Simulation summary

At the r²SCAN level, Ta3NbPt4Si4 (space group Pm) shows a calculated VBM–CBM gap of 0.00 eV. According to optB88-vdW, the Al$_2$MoTi(010) surface (space group Imm2, No. 44) (6.3 Å film) has a calculated VBM–CBM gap of 0.00 eV. According to HSE06, Hf$_2$BN (space group Cmcm, No. 63) has a calculated VBM–CBM gap of 0.00 eV. According to r²SCAN+SOC, the GaInYLa(110) surface (space group P4mm, No. 99) (5.2 Å film) has a calculated VBM–CBM gap of 0.00 eV. At the r²SCAN level, the GaZnFe$_4$(100) surface (space group C2/m, No. 12) (7.0 Å film) shows a calculated VBM–CBM gap of 0.00 eV. According to HSE06+D3(BJ), a sheet of At$_2$Br (space group C2, No. 5) (4 layers) has a calculated VBM–CBM gap of 1.59 eV. At the LDA level, the Al$_5$Pt$_4$Rh(101) surface (space group P4/m, No. 83) (11.3 Å film) shows a calculated VBM–CBM gap of 0.00 eV. According to mBEEF, the (001) surface of InAlTe3 (space group P21/c) (11.1 Å film) has a calculated VBM–CBM gap of 1.28 eV. According to PBEsol, the RhMo$_4$V$_5$(110) surface (space group P4/mmm, No. 123) (6.4 Å film) has a calculated VBM–CBM gap of 0.00 eV. At the r²SCAN level, GaZnAgSe$_3$ (space group Cm, No. 8) shows a calculated VBM–CBM gap of 0.54 eV. At the HSE06 level, the Al$_3$Ni$_3$Co(100) surface (space group Imm2, No. 44) (5.3 Å film) shows a calculated VBM–CBM gap of 0.00 eV. According to PBEsol, double perovskite PtCoLa$_2$O$_6$ (remark: doubtful: the gap is so narrow that the bands may be crossed or inverted) has a calculated VBM–CBM gap of 0.02 eV. At the rVV10 level, the (10-10) surface of Rb2CdSnCl6 (space group R-3) (4.4 Å film) shows a calculated VBM–CBM gap of 3.61 eV. According to HISS, the PdRh$_3$(110) surface (space group P4/mmm, No. 123) (3.8 Å film) has a calculated VBM–CBM gap of 0.00 eV. According to HSE06, the Rh$_2$WMg(110) surface (space group P4/mmm, No. 123) (6.1 Å film) has a calculated VBM–CBM gap of 0.00 eV. According to PBEsol, the InSrClBr$_2$(010) surface (space group P2$_1$/m, No. 11) (11.8 Å film) has a calculated VBM–CBM gap of 3.08 eV.